CdGeSTe (R3m, No. 160) | r²SCAN | density: 5.625 g/cm^3 | average nearest-neighbour interatomic distance: 2.688 angstrom | a: 4.107 angstrom | mean Ge-site bond distance (CN = 6): 2.974 angstrom
IrSi (Pm-3m, No. 221) | PBEsol | density: 13.83 g/cm^3 | average nearest-neighbour interatomic distance: 2.580 angstrom | a: 2.979 angstrom | smallest separation between any iridium atom and another atom: 2.580 angstrom; vs experiment: IrSi (Pnma): density = 13.065 g/cm³ (X-ray)
Ni4PtFe3 (R-3m, No. 166), +0.75% biaxial strain in the (0001) plane | MACE-MPA-0 (machine-learned potential) | cell volume per atom: 12.2 Å³ per atom
Sn4Se5S3 (Cm, No. 8), +4.5% uniaxial strain along [001], other dimensions held | HSE06@PBE | calculated bandgap: 1.31 eV
BiSbSe2Te (R3m, No. 160) | PBE+D3(BJ) | electron band mass: 0.12 mₑ
GeSi2N4 (P21/m, No. 11), -3% biaxial strain in the (001) plane | PBEsol | a: 7.510 angstrom | unit-cell parameter b: 2.876 angstrom | cell parameter along the c axis: 7.855 angstrom | density: 4.115 g/cm^3 | average nearest-neighbour interatomic distance: 1.732 angstrom | shortest Ge nearest-neighbour distance: 1.800 angstrom
WPtSe4 (P2/m) | r2SCAN+rVV10 | ΔHf: -0.25 eV/atom
HfZr5N6 (C2/m), +0.5% uniaxial strain along [010] | PBEsol | density of states N(E) averaged over approximately EF ± 0.4 eV: 0.319 states/eV per atom | E_strained − E_unstrained: 0.293 meV/atom | axial stress under uniaxial loading (tensile positive): 1.816 GPa